According to N12, Mo4C3 (R3m) has a density of states N(E) averaged over approximately E_F ± 0.2 eV of 0.560 states/eV per atom.